Calculated properties

With DD-r2SCAN, we obtain for S on the C site paired with Ge on the Si site in 4H-silicon carbide (hexagonal-site C plus hexagonal-site Si, spin moment 1 μB at q = +1, 0 μB at q = 0) (remark: the pair isn't bound at some charges; such values missed their lab check) a reorganization energy in charge state +1, from the optimized geometry of charge state 0 of 0.61 eV, an electron–phonon coupling strength (Huang–Rhys factor) in charge state +1, from the geometry of charge state 0 of 11, an effective mode energy in charge state +1, one-dimensional +1/0 configuration coordinate of 53 meV, a reorganization energy in charge state 0, from the optimized geometry of charge state +1 of 0.40 eV, an electron–phonon coupling strength (Huang–Rhys factor) in charge state 0, from the geometry of charge state +1 of 6.6 and an effective mode energy in charge state 0, one-dimensional +1/0 configuration coordinate of 53 meV.
With DFT-r2SCAN, we obtain for N on O's site in HfO2 (space group Pca21) (on the O site with 3 Hf neighbours at a mean 2.10 Å, net spin 0 μB at charge +3 and 1 μB at charge +2) (remark: it has rearranged away from the named sites; such values missed their lab check) a reorganization energy in charge state +2, from the optimized geometry of charge state +3 of 3.74 eV.
With DFT-HSE06, we obtain for a vacant O site paired with Ga on the Zn site in zinc oxide (total magnetic moment 1 μB for q = +2 and 0 μB for q = +1) (remark: one charge is never the lowest (negative U); the pair isn't bound at some charges; such values missed their lab check) a reorganization energy in charge state +2, from the optimized geometry of charge state +1 of 1.09 eV, an electron–phonon coupling strength (Huang–Rhys factor) in charge state +2, from the geometry of charge state +1 of 65, an effective mode energy in charge state +2, one-dimensional +2/+1 configuration coordinate of 14 meV, a reorganization energy in charge state +1, from the optimized geometry of charge state +2 of 1.12 eV, an electron–phonon coupling strength (Huang–Rhys factor) in charge state +1, from the geometry of charge state +2 of 53 and an effective mode energy in charge state +1, one-dimensional +2/+1 configuration coordinate of 18 meV.
With DFT-r2SCAN, we obtain for interstitial B in alpha-quartz SiO2 (space group P3221) (net spin 1 μB at charge 0 and 0 μB at charge -1, in a metastable form at charge -1) (remark: one charge is never the lowest (negative U); a lower electronic state was found; such values missed their lab check) a reorganization energy in charge state 0, from the optimized geometry of charge state -1 of 2.36 eV and a reorganization energy in charge state -1, from the optimized geometry of charge state 0 of 2.13 eV.
Calculations on Cd on the Ga site paired with Cd on the Ga site in gallium nitride (total magnetic moment 2 μB for q = 0 and 1 μB for q = -1) with DD-r2SCAN (remark: from an extrapolated curve; such values missed their lab check) yield a reorganization energy in charge state 0, from the optimized geometry of charge state -1 of 0.27 eV and an electron–phonon coupling strength (Huang–Rhys factor) in charge state 0, from the geometry of charge state -1 of 5.9.
With DFT-HSE06, we obtain for C on Si's site next to interstitial Cl in diamond cubic Si (space group Fd-3m) (net spin 1 μB at charge 0 and 0 μB at charge -1, in a metastable form at charge 0) (remark: it has rearranged away from the named sites; such values missed their lab check) a reorganization energy in charge state 0, from the optimized geometry of charge state -1 of 0.22 eV, an electron–phonon coupling strength (Huang–Rhys factor) in charge state 0, from the geometry of charge state -1 of 16, an effective mode energy in charge state 0, one-dimensional 0/-1 configuration coordinate of 14 meV, a reorganization energy in charge state -1, from the optimized geometry of charge state 0 of 0.26 eV, an electron–phonon coupling strength (Huang–Rhys factor) in charge state -1, from the geometry of charge state 0 of 16 and an effective mode energy in charge state -1, one-dimensional 0/-1 configuration coordinate of 16 meV.
Calculations on Zn on In's site in bixbyite In2O3 (space group Ia-3) (on the In site with 6 O neighbours at a mean 2.19 Å, net spin 1 μB at charge 0 and 0 μB at charge -1, in a metastable form at charge 0) with DFT-r2SCAN (remark: the same atoms are lower as another defect; from an extrapolated curve; such values missed their lab check) yield a reorganization energy in charge state 0, from the optimized geometry of charge state -1 of 0.42 eV and an electron–phonon coupling strength (Huang–Rhys factor) in charge state 0, from the geometry of charge state -1 of 9.3.
Calculations on a vacant O site paired with Si on the Hf site in ordered Hf₀.₅Zr₀.₅O₂ (space group Pc, monoclinic) (O site, CN = 2 Hf + 1 Zr, ⟨d⟩ = 2.11 Å, M = 1 μB (q = -1) and 0 μB (q = -2)) with HISS (remark: it has rearranged away from the named sites; such values missed their lab check) yield a reorganization energy in charge state -1, from the optimized geometry of charge state -2 of 1.11 eV, an electron–phonon coupling strength (Huang–Rhys factor) in charge state -1, from the geometry of charge state -2 of 40, an effective mode energy in charge state -1, one-dimensional -1/-2 configuration coordinate of 23 meV, a reorganization energy in charge state -2, from the optimized geometry of charge state -1 of 1.02 eV, an electron–phonon coupling strength (Huang–Rhys factor) in charge state -2, from the geometry of charge state -1 of 27 and an effective mode energy in charge state -2, one-dimensional -1/-2 configuration coordinate of 32 meV.
With HISS, we obtain for Mo on the Ge site in rutile germanium dioxide (total magnetic moment 2 μB for q = 0 and 3 μB for q = -1) (remark: such values missed their lab check) a reorganization energy in charge state 0, from the optimized geometry of charge state -1 of 0.94 eV, an electron–phonon coupling strength (Huang–Rhys factor) in charge state 0, from the geometry of charge state -1 of 11, an effective mode energy in charge state 0, one-dimensional 0/-1 configuration coordinate of 82 meV, a reorganization energy in charge state -1, from the optimized geometry of charge state 0 of 0.95 eV, an electron–phonon coupling strength (Huang–Rhys factor) in charge state -1, from the geometry of charge state 0 of 11 and an effective mode energy in charge state -1, one-dimensional 0/-1 configuration coordinate of 81 meV.
Calculations on a vacant Ga site paired with S on the O site in monoclinic gallium oxide (4 O around the Ga site (mean 1.84 Å) and 3 Ga around the O site (mean 1.87 Å), M = 0 μ_B for charge +3, 1 μ_B for charge +2) with DFT-HSE06 (remark: it has rearranged away from the named sites; the same atoms are lower as another defect; one charge is never the lowest (negative U); from an extrapolated curve; such values missed their lab check) yield a reorganization energy in charge state +2, from the optimized geometry of charge state +3 of 1.69 eV.
With DD-r2SCAN, we obtain for Sn on the Ga site paired with N on the O site in IGZO (space group P2/m, monoclinic) (cation-ordered structure, O site coordinated by 2 Ga + 2 Zn (mean distance 2.03 Å), total magnetic moment 1 μB for q = +3 and 0 μB for q = +2) (remark: one charge is never the lowest (negative U); the pair isn't bound at some charges; such values missed their lab check) a reorganization energy in charge state +3, from the optimized geometry of charge state +2 of 1.31 eV, an electron–phonon coupling strength (Huang–Rhys factor) in charge state +3, from the geometry of charge state +2 of 41, an effective mode energy in charge state +3, one-dimensional +3/+2 configuration coordinate of 28 meV, a reorganization energy in charge state +2, from the optimized geometry of charge state +3 of 1.52 eV, an electron–phonon coupling strength (Huang–Rhys factor) in charge state +2, from the geometry of charge state +3 of 41 and an effective mode energy in charge state +2, one-dimensional +3/+2 configuration coordinate of 34 meV.